Computed values

Sn4CuAu2Co(11-20) surface (space group #156), 6.2 Å film | HSE06 | density of states within about 0.2 eV of the Fermi level 0.450 states/eV per atom
Cu2AgMg(100) surface (space group #139), 9.6 Å film | SCAN+rVV10 | density of states within about 0.2 eV of the Fermi level 0.410 states/eV per atom
CaAgGe2 (space group Pnma), (110) surface, 9.2 Å film | LDA (remark: doubtful) | density of states within about 0.2 eV of the Fermi level 0.339 states/eV per atom
Zn4Ag(001) surface (space group #139), 9.6 Å film | PBEsol (remark: doubtful) | density of states within about 0.2 eV of the Fermi level 0.419 states/eV per atom
NbSrO3(100) surface (space group #140), 8.5 Å film | PBEsol | density of states within about 0.2 eV of the Fermi level 0.389 states/eV per atom
Sc4AgZn (space group P4/mmm) | mBEEF | density of states within about 0.2 eV of the Fermi level 1.432 states/eV per atom
La2PAs (space group R-3m) | vdW-DF-C09 | density of states within about 0.2 eV of the Fermi level 0.117 states/eV per atom
WIr8 (space group I4/mmm), (001) surface, 3.8 Å film | HSE06 (remark: doubtful) | density of states within about 0.2 eV of the Fermi level 1.202 states/eV per atom
Cu2Ag5(100) surface (space group #12), 14.2 Å film | HSE06 | density of states within about 0.2 eV of the Fermi level 0.233 states/eV per atom
RhLaSb2(101) surface (space group #129), 12.0 Å film | LDA | density of states within about 0.2 eV of the Fermi level 0.619 states/eV per atom
AgAuMg2 (space group #225) | r²SCAN | density of states within about 0.2 eV of the Fermi level 0.257 states/eV per atom | mean Fermi velocity 13.33 10⁵ m/s
MgBa5 (space group #12) | r²SCAN | density of states within about 0.2 eV of the Fermi level 1.453 states/eV per atom
Ga3Pd2Mg2, thin (001)-oriented layer, about 12 Å thick (on the ordered crystal's own axes) | r²SCAN | density of states within about 0.2 eV of the Fermi level 0.338 states/eV per atom
ZnAgTe2(110) surface (space group #122), 6.6 Å film | PBEsol+D3 | density of states within about 0.2 eV of the Fermi level 1.076 states/eV per atom
La2Au2Ga (space group P4/mbm), (100) surface, 3.9 Å film | HSE06 | density of states within about 0.2 eV of the Fermi level 0.864 states/eV per atom
Al3V2, thin (100)-oriented layer, about 9 Å thick ({310} on the underlying cubic axes), with In for the outermost Al | HSE06 | density of states within about 0.2 eV of the Fermi level 0.566 states/eV per atom
Nb8Ge(100) surface (space group #69), 9.2 Å film | r²SCAN+rVV10 | density of states within about 0.2 eV of the Fermi level 1.058 states/eV per atom
Cu3Pt4W(100) surface (space group #139), 7.8 Å film | r²SCAN | density of states within about 0.2 eV of the Fermi level 0.663 states/eV per atom
Nb2WCN2 (space group P-6m2), (11-20) surface, 7.3 Å film | r²SCAN | density of states within about 0.2 eV of the Fermi level 0.512 states/eV per atom
Sn4Rh(001) surface (space group #142), 5.8 Å film | vdW-DF3-opt2 | density of states within about 0.2 eV of the Fermi level 0.548 states/eV per atom
iron tetraboride (FeB4) (space group #194) | LDA | density of states within about 0.2 eV of the Fermi level 0.322 states/eV per atom | spin polarisation near the Fermi level 3.03 % | largest spin moment on one atom 0.725 μB
CuAgLa2, thin (110)-oriented layer, about 8 Å thick, with Au for the outermost Ag | HSE06 (remark: doubtful) | density of states within about 0.2 eV of the Fermi level 0.773 states/eV per atom
ordered WS0.5Te1.5 (space group #6), two-dimensional (2D) nanosheet, 1 layer | LDA | density of states within about 0.2 eV of the Fermi level 0.234 states/eV per atom
GaPd2CaGe (space group #129) | HSE06 | density of states within about 0.2 eV of the Fermi level 0.438 states/eV per atom
BaMg2AgZn (space group I4mm), (100) surface, 9.1 Å film | PBEsol | density of states within about 0.2 eV of the Fermi level 0.598 states/eV per atom
Y6C2NTe3 (space group C2/m), (010) surface, 16.9 Å film | r²SCAN | density of states within about 0.2 eV of the Fermi level 0.356 states/eV per atom
ZrAuInTe3, thin (010)-oriented layer, about 8 Å thick (on the ordered crystal's own axes) | PBEsol | density of states within about 0.2 eV of the Fermi level 0.125 states/eV per atom
In2IrSr(001) surface (space group #63), 16.1 Å film | r²SCAN+SOC | density of states within about 0.2 eV of the Fermi level 0.520 states/eV per atom
FeYGe2 (space group #166) | v2-sregTM (remark: not the ground state) | density of states within about 0.2 eV of the Fermi level 0.642 states/eV per atom | mean Fermi velocity 3.762 10⁵ m/s | spin polarisation near the Fermi level -40.16 % | largest spin moment on one atom 1.407 μB
Hf2Co6B, (111) film, about 9 Å thick (on the ordered crystal's own axes), with Ir for the outermost Co | vdW-DF-cx | density of states within about 0.2 eV of the Fermi level 0.888 states/eV per atom | spin polarisation near the Fermi level 11.05 % | largest spin moment on one atom 0.186 μB
Hf2Ta2C3 (space group C2/m), (001) surface, 10.6 Å film | HSE06 | density of states within about 0.2 eV of the Fermi level 0.306 states/eV per atom
CuAg9(101) surface (space group #83), 6.8 Å film | rev-vdW-DF2 (remark: doubtful: the k-mesh, or the interpolation on it, may be too coarse) | density of states within about 0.2 eV of the Fermi level 0.268 states/eV per atom